Pb2US4 [Pbam, #55]
functional: r²SCAN+rVV10
field gradient Vzz (Pb): 8.23 ×10²¹ V/m²
field gradient's asymmetry (Pb): 0.87

BaCaGa2Si2 [P6_3/mmc, #194]
functional: DFT-r2SCAN
field gradient Vzz (Ba): -3.14 ×10²¹ V/m²
field gradient's asymmetry (Ba): 0.00
quadrupole coupling size (Ba): 17.9 MHz
highest NQR line (Ba): 8.96 MHz
field gradient Vzz (Ca): 1.07 ×10²¹ V/m²
field gradient's asymmetry (Ca): 0.00

La2Ni2In [Cmmm, #65]
functional: DFT-r2SCAN
field gradient Vzz (La): -3.05 ×10²¹ V/m²
field gradient's asymmetry (La): 0.89
quadrupole coupling size (La): 15.2 MHz
highest NQR line (La): 2.98 MHz
field gradient Vzz (Ni): 6.37 ×10²¹ V/m²
field gradient's asymmetry (Ni): 0.44

Ba3Ca2Mg2Au4 [P-3m1, #164]
functional: DFT-r2SCAN
field gradient Vzz (Ca): 0.90 ×10²¹ V/m²
field gradient's asymmetry (Ca): 0.00
quadrupole coupling size (Ca): 0.887 MHz
highest NQR line (Ca): 0.190 MHz
field gradient Vzz (Mg): 2.11 ×10²¹ V/m²
field gradient's asymmetry (Mg): 0.00

La2CuAu2 [C2/m, #12]
functional: DFT-r2SCAN
field gradient Vzz (Cu): 6.40 ×10²¹ V/m²
field gradient's asymmetry (Cu): 0.32
quadrupole coupling size (Cu): 34.1 MHz
highest NQR line (Cu): 17.3 MHz

Ti3Rh2Pt [P4/mmm, #123]
functional: DFT-r2SCAN
field gradient Vzz (Rh): 4.48 ×10²¹ V/m²
field gradient's asymmetry (Rh): 0.00

SrPdIrO6 [P-31c, #163]
functional: DFT-r2SCAN
field gradient Vzz (Sr): -5.26 ×10²¹ V/m²
field gradient's asymmetry (Sr): 0.00
quadrupole coupling size (Sr): 38.8 MHz
highest NQR line (Sr): 6.46 MHz
field gradient Vzz (O): -8.38 ×10²¹ V/m²
field gradient's asymmetry (O): 0.80

ScNi5 [P6/mmm, #191]
functional: DFT-r2SCAN
field gradient Vzz (Sc): 3.95 ×10²¹ V/m²
field gradient's asymmetry (Sc): 0.00
quadrupole coupling size (Sc): 21.0 MHz
highest NQR line (Sc): 4.50 MHz

CaCo2Ga3 [Cmcm, #63]
functional: DFT-r2SCAN
field gradient Vzz (Ca): -2.17 ×10²¹ V/m²
field gradient's asymmetry (Ca): 0.34
quadrupole coupling size (Ca): 2.14 MHz
highest NQR line (Ca): 0.454 MHz
field gradient Vzz (Co): -1.13 ×10²¹ V/m²
field gradient's asymmetry (Co): 0.36

YTaRh2Sb2 [Pmn2_1, #31]
functional: DFT-r2SCAN
field gradient Vzz (Y): -2.23 ×10²¹ V/m²
field gradient's asymmetry (Y): 0.47
field gradient Vzz (Ta): 2.85 ×10²¹ V/m²
field gradient's asymmetry (Ta): 0.65
quadrupole coupling size (Ta): 218 MHz
highest NQR line (Ta): 44.7 MHz

BiAlS [C2/m, #12]
functional: r²SCAN+rVV10
field gradient Vzz (Bi): -61.7 ×10²¹ V/m²
field gradient's asymmetry (Bi): 0.55
quadrupole coupling size (Bi): 630 MHz
highest NQR line (Bi): 102 MHz
field gradient Vzz (Al): -2.81 ×10²¹ V/m²
field gradient's asymmetry (Al): 0.33

LaSbP2 [Cm, #8]
functional: DFT-r2SCAN
field gradient Vzz (La): 9.06 ×10²¹ V/m²
field gradient's asymmetry (La): 0.21
quadrupole coupling size (La): 45.1 MHz
highest NQR line (La): 9.63 MHz
field gradient Vzz (Sb): -22.7 ×10²¹ V/m²
field gradient's asymmetry (Sb): 0.41